Computed values

## As replacing Si at the coincidence heterointerface of the tetragonal polymorph of MoSi2, (110) face, and the Ti-terminated (111) face of TiN, Γ = 1/0.71 atoms/nm², 4:9 interface supercell, twisted by 0.1°, TiN lattice strained 0.9% and 0.6%
RPBE results
remark: the same calculation in r2SCAN missed its lab check; an idealized interface, with no sites tried inside the TiN; the conductor would break within itself first
Rice-Wang change in work of separation per solute atom, solute on the TiN fracture surface (negative if embrittling): -1.62 eV

## yttrium atom replacing sulfur in a free-standing 2H-MoS2 monolayer
HSE06 hybrid DFT results
remark: such values missed their lab check
donor level (+1/0) above E_v: 0.65 eV
donor level (+1/0) below E_c: 1.57 eV
ε(+1/0) − E_vac: -5.72 eV
acceptor level (0/-1) above E_v: 1.71 eV
acceptor level (0/-1) below E_c: 0.51 eV
ε(0/-1) − E_vac: -4.66 eV

## clean Mo(110) surface versus an a-SiO2 surface with 4.1 OH groups per nm², initial uptake of bis(cyclopentadienyl)dihydridomolybdenum after the inhibitor aniline (100 Pa; a full layer wherever it stays), p_precursor = 10 Pa
transition-state theory on rev-vdW-DF2//r²SCAN+rVV10 (no better than guessing on published processes) results
remark: this method missed its lab check on sticking probabilities; first steps on ideal surfaces, not a film's selectivity; one patch of a glass that a learned potential made; the limits are for a further step that takes 1 s or no time; the slab has a lower form; this approach missed its lab check on selectivity; uptake on Mo(110) is rough; uptake on SiO2 may be too high
lower bound on the uptake rate on Mo(110) relative to that on SiO2 at 150 °C, as log10: -18.3
lower bound on the uptake rate on Mo(110) relative to that on SiO2 at 250 °C, as log10: -15.0
upper estimate of log10 of the uptake rate on Mo(110) relative to SiO2 at 150 °C: -15.3
upper estimate of log10 of the uptake rate on Mo(110) relative to SiO2 at 250 °C: -12.6

## amorphous In-Zn oxide (In:Zn = 1:3), Zn atom (bonded to 5 O; 3.44 Å from the defect) at an O vacancy holding one H (charge +1; as H on metal; the missing O was bonded to 1 In and 3 Zn; nearest metals In at 1.9 Å, Zn at 2.0 Å, Zn at 2.0 Å, Zn at 2.3 Å and Zn at 3.4 Å)
LAK on r²SCAN geometries results
remark: such values missed their lab check; a learned potential made the glass; includes a lasting rearrangement of the glass
⁶⁷Zn C_Q: -14.6 MHz

## zincblende GeSi, H in an interstitial position (H_i)
DD-RSH-CAM results
remark: this method missed its lab check
maximum stable charge state: 1 e
q_min (lowest stable charge state): -1 e

## amorphous In-Zn-O with In:Zn = 1:5, O atom (bonded to 4 Zn at 1.92 to 2.09 Å), melt-quench model no. 1, without defects
HSE06 on r²SCAN geometries results
remark: such values missed their lab check; a learned potential made the glass; the sign means little, as η is near 1
C_Q (e²qQ/h) of ¹⁷O: 1.61 MHz

## interstitial F at the Σ9 (221)[1-10] symmetric tilt grain boundary in fluorite CoSi2, most favorable segregation site, 1 solute per 1.27 nm²
r2SCAN meta-GGA results
distance from the F solute to the nearest Si atom: 1.73 Å
distance from the F solute to the nearest Co atom: 2.39 Å
net atomic charge of the F solute (Bader): -0.92 e
Voronoi volume of the F solute: 12.4 Å³

## rutile TiO2 with 2 Y for Ti and 1 Mo for Ti in 8 formula units, lowest arrangement found, stress-free, space group Imm2, the ideal rutile cell's axes a ≤ b, single domain at 0 K and fixed strain
r²SCAN+rVV10 with PBEsol's Born charges and ε∞ results
remark: this method missed its lab check; the cell is polar, so this may be a frozen ferroelectric's response; undoped rutile TiO2 comes out much too soft
minimum principal static relative permittivity: 16.7
intermediate principal static relative permittivity: 33.2
maximum static dielectric eigenvalue ε_max: 64.9

## a-SiO2 terminated by OH at an areal density of 4.1 nm⁻², band of the Si-O stretch of O bonded to Hf and Si (mixed with the antisymmetric Hf-O stretch of O bonded to Hf and Si; the 2nd highest in wavenumber of 3 such; one mode per cell) at the reacting site after the step O-H* + (O)2HfCl2* → (O)3HfCl* + HCl (earlier: HfCl4 binds at O-H and loses Cl as HCl, then the grafted group loses Cl as HCl to another O-H), cell area 1.5 nm²
DFT (PBEsol) results
remark: such values missed their lab check in r2SCAN+rVV10; one small patch, and a learned potential made the glass; the product may have lower forms
vibrational frequency in the harmonic approximation: 970 cm-1

## Lu-doped wurtzite Al0.83Sc0.17N with Lu on 2.08% of cation sites, unstressed single-domain crystal, disorder represented by a single Al39Sc8LuN48 quasirandom cell
r2SCAN meta-GGA results
remark: the same calculation in r2SCAN+rVV10 missed its lab check
piezoelectric strain coefficient d33: 10.1 pm/V
piezoelectric strain coefficient d31: -3.9 pm/V
piezoelectric strain coefficient d15: -2.7 pm/V
d33,f of a substrate-clamped film along the c axis: 6.69 pm/V

## clean AlN (10-10), reaction Be (adatom) + Al (top layer) → Be (top layer) + Al (adatom) (an adatom's exchange into the top layer), 1.23 nm² surface cell
RPBE//r²SCAN+rVV10 results
remark: not checked against measurements
activation energy E_a: 1.04 eV
reverse activation energy: 1.82 eV

## bare Ru(0001), inhibitor layer of chlorotrimethylsilane (bound by SiMe3Cl → SiC3H8Cl* + ½ H2), 1.57 nm² cell, 0.6 molecules per nm²
r²SCAN+rVV10 results
mean Si-Ru bond length to the surface: 3.01 Å
mean C-Ru bond length to the surface: 2.30 Å
mean Cl-Ru bond length to the surface: 2.56 Å
mean Q_Bader of a molecule's largest adsorbed fragment: -0.33 e
change in the cell's dipole moment from the uninhibited surface (positive if its positive end points outward): 0.69 e Å

## 2 ML of pseudomorphic Ru on Ir(111)
r²SCAN+rVV10 results
remark: the added element's arrangement is assumed
WF: 4.96 eV

## Ca-doped wurtzite ZnO with Ca on 25% of cation sites, single-domain (0001) epitaxial film, +1% biaxial strain, alloy modeled by one Zn36Ca12O48 SQS
DFT-LDA results
remark: not checked against measurements
stiffness matrix element C11: 183 GPa
stiffness matrix element C12: 120 GPa
stiffness matrix element C13: 105 GPa
stiffness matrix element C33: 137 GPa
stiffness matrix element C44: 38 GPa

## clean (110) facet of Mo, reaction [C6H17N2Si]* + Ru(tmm)(CO)3 → [C6H17N2Si]Ru(tmm)(CO)2* + CO (Ru(tmm)(CO)3 = tricarbonyl(trimethylenemethane)ruthenium) at a full inhibitor layer of bis(dimethylamino)dimethylsilane (bound by SiMe2(NMe2)2 → SiC6H17N2* + ½ H2; 2.0 per nm²), 1.54 nm² surface unit cell, gas-phase pressure of 10 Pa
transition-state theory on optB88-vdW//r²SCAN+rVV10 results
remark: not checked against measurements; an upper limit; from a constrained structure, not a true saddle; the final products' energy is unknown; the true top may be higher; with estimated vibrations
lg(r_net / s⁻¹) per site, competing pathways excluded, T = 150 °C: -16.6
lg(r_net / s⁻¹) per site, competing pathways excluded, T = 250 °C: -14.0
lg(r_net / s⁻¹) per site, competing pathways excluded, T = 350 °C: -12.2

## gaseous Zr(iPr)(OMe)3, name: isopropyltrimethoxozirconium
ωB97M-V without VV10//ωB97X-D3(BJ) results
remark: not checked against measurements
α_iso (static, electronic): 20.3 Å³

## amorphous InGaZnO_x (In/Ga/Zn molar ratio 3/2/1), O atom (bonded to 2 In, 1 Ga and 1 Zn; 2.43 Å from the defect) at an O vacancy (charge 0; the missing O was bonded to 2 In and 2 Ga; nearest metals In at 1.9 Å, Ga at 2.2 Å, In at 2.3 Å, Ga at 2.4 Å and In at 2.9 Å)
r2SCAN meta-GGA results
remark: such values missed their lab check; a learned potential made the glass
C_Q (e²qQ/h) of ¹⁷O: 3.07 MHz
η (EFG): 0.21

## an isolated pair of neutral Ne and Nb atoms, lowest electronic state found, head-on collision, by centre-of-mass energy
scalar-relativistic Hartree-Fock results
remark: not checked against measurements
r_min at 1 eV: 2.033 Å
r_min at 3 eV: 1.765 Å
r_min at 10 eV: 1.488 Å
r_min at 30 eV: 1.220 Å
r_min at 100 eV: 0.908 Å
r_min at 300 eV: 0.681 Å

## diamond cubic Si [Fd-3m], Mn in an interstitial position (Mn_i), charge +1, spin 2, about C3v symmetry, nucleus: Si with 4 Si at 2.36 to 2.41 Å and 1 Mn at 2.73 Å, 2.73 Å from the atom with the most spin, mean of 3 alike
PBEsol on HSE06 geometries results
∫(ρ↑ − ρ↓) dV over the atom's Voronoi cell: 0.043 electrons

## Pt(CH3C(O)CHC(CH2)O)(acac) adsorbed on Si-terminated PtSi(011) (axes b < a < c), acac: acetylacetonate
r²SCAN+rVV10//rev-vdW-DF2 results
remark: the same calculation in rev-vdW-DF2 missed its lab check
formation energy taking Pt(s), CH4(g), H2O(g) and H2(g) as the reference states: 8.79 eV

## ZrO2:Mg (Pca2₁, 3.12% cation-site substitution, 1.56% of O sites vacant for charge balance), ε = -2% (biaxial), (111) film, Zr31MgO63 SQS supercell, uniform P reversal, spacer and polar layers trading places
HSE06 on r²SCAN+rVV10 geometries results
calculated band gap (at the transition state): 5.30 eV

## cubic AlAs, Ru-for-Al substitution (Ru_Al), N_defect = 1e20 cm^-3, charge state +1, free-carrier scattering omitted
PBEsol (partly with r²SCAN force constants) + T-matrix and Boltzmann transport results
remark: the same calculation in r2SCAN missed its lab check on dopants that give free carriers; the defect's scattering is probably a little low
mean phonon-defect scattering rate at 0.5 THz (force-constant perturbation only): 0.0049 ns⁻¹
mean phonon-defect scattering rate at 1 THz (force-constant perturbation only): 0.086 ns⁻¹
mean phonon-defect scattering rate at 1.5 THz (force-constant perturbation only): 0.81 ns⁻¹
mean phonon-defect scattering rate at 2 THz (force-constant perturbation only): 6.5 ns⁻¹
mean phonon-defect scattering rate at 3 THz (force-constant perturbation only): 22 ns⁻¹
mean phonon-defect scattering rate at 4 THz (force-constant perturbation only): 36 ns⁻¹

## K + Rb system (two neutral atoms in free space), most stable electronic state found, E = 0 for the dissociated atoms
scalar-relativistic PBE0 results
remark: not checked against measurements
two-body interaction energy at 0.6 Å separation: 750.0 eV
two-body interaction energy at 0.7 Å separation: 473.2 eV
two-body interaction energy at 0.8 Å separation: 313.6 eV
two-body interaction energy at 0.9 Å separation: 211.1 eV
two-body interaction energy at 1 Å separation: 143.0 eV
two-body interaction energy at 1.1 Å separation: 99.32 eV

## SiCl3N(CH3)2* → SiCl2N(CH3)2* + Cl* on the Si-terminated (10-11) surface of hexagonal MoSi2
harmonic transition-state theory on optB88-vdW//rev-vdW-DF2 results
remark: the same calculation in rev-vdW-DF2 missed its lab check on barriers; the saddle is mainly another motion than the bond's breaking
decadic logarithm of the forward rate coefficient in s⁻¹ at 200 °C: 3.2
decadic logarithm of the forward rate coefficient in s⁻¹ at 300 °C: 4.5
decadic logarithm of the forward rate coefficient in s⁻¹ at 400 °C: 5.5
log10 of the reverse rate constant in s⁻¹ at 300 °C, per site at unit coverages: -2.5
log10 γ at 300 °C, γ = reaction probability per gas-surface collision: -6.3

## cleavage of the Si–O bond by aqueous OH⁻ in the Si(OSiH3)2(OCH3)-OSiH3 cluster model of SiO2, extra explicit waters: 3, etchant: 1 M, mechanism: associative
r²SCAN-D4/SMD//B3LYP-D4 results
remark: this method missed its lab check
maximum Gibbs energy rise from the reactants or any minimum to a later transition state at 25 °C: 50.9 kJ mol⁻¹
lg(k/s⁻¹) per bond from Eyring theory at 25 °C and c(etchant) = 1 mol/L: 3.9

## O vacancy near the interface of monoclinic HfO2(001) on amorphous SiO2, site 1.5 Å inside monoclinic HfO2, counted from interface 1, coordinated to 3 Hf
HSE06 hybrid DFT results
remark: one site in one model
total spin magnetic moment (q = -1): 1 μB
d_min(Hf–Hf) across the vacancy, q = -1: 3.24 Å
Hirshfeld spin population of the most spin-polarized atom, Hf, charge state -1: 0.66 μB

## (31-42) twin boundary in hcp Os
r2SCAN meta-GGA results
remark: not checked against measurements
interfacial work of separation: 5.67 J/m2

## third transition state in the aqueous oxidation of the Ge-Si bond of Ge(SiH3)(OH)2-SiH3 (a cluster model of SiGe) by HO2⁻, no further explicit waters, etchant at 1 mol/L, multistep oxidation; at this point: Ge-O forms and O-O breaks
B3LYP-D4/C-PCM results
Ge–Si distance to the leaving group: 4.894 Å
magnitude of the unstable-mode frequency: 285 cm-1
germanium–oxygen separation along the forming bond: 2.777 Å
entering group–reaction centre–leaving group angle: 22 °

## TiN(100) (clean surface), bis(ethylcyclopentadienyl)ruthenium adsorbed on a full inhibitor layer of HCOOH (bound by HCOOH → CHO2* + ½ H2; 5.6 per nm²), less one molecule per cell,, 1.78 nm² supercell
rev-vdW-DF2//r²SCAN+rVV10 results
remark: not checked against measurements
ΔE_ads for the molecularly adsorbed state (negative = stable): -0.77 eV

## gas-phase reaction Mo(CH2CHCH2)Cp(CO)2 → MoCp(CO)2 + CH2CHCH2
RPBE//PBE0-D3(BJ) results
remark: not checked against measurements; a ground state's spin is unsure
heat of reaction, ΔH, at 298 K: 265.6 kJ mol⁻¹

## SiHI3 adsorbed on Si-terminated t-WSi2(112)
RPBE//rev-vdW-DF2 results
remark: the same calculation in rev-vdW-DF2 missed its lab check; a pose with a barely broken bond is lower; some starts fell apart, so it may be short-lived
adsorption energy (negative values indicate binding): 0.29 eV
formation energy referenced to gas-phase HI, SiH4 and H2: -1.52 eV

## single Ge_Rh defect on a site 4.5 Å under the stepped (211) surface of Rh
r²SCAN+rVV10 on rescaled rev-vdW-DF2 geometries results
remark: the same calculation in rev-vdW-DF2 missed its lab check on pure metals; the slab may have a lower magnetic state
formation energy of substitutional Ge on the Rh site (referenced to the elemental solids): -0.65 eV